Simulation summary

a-InGaZnO4 with OH coverage of 6.9 nm⁻², surface O atom (bonded to W of the adsorbate; accepting an H bond from O; 1.2 Å below the adsorbate-free surface's top heavy atom) beside the adsorbed product of the step O-H* + O-W(NtBu)2(NMe2)* → (O)2W(NtBu)2* + HNMe2 (earlier: W(NtBu)2(NMe2)2 binds at O-H and loses NMe2 as HNMe2), θ = 0.86 nm⁻² | r2SCAN+rVV10 (remark: one small patch, and a learned potential made the glass; the surface is metastable, as it has a lower form; the product may have lower forms) | bond length O-W (to the adsorbate) 1.76 Å | hydrogen-bond length from H to its acceptor (accepted from O) 1.96 Å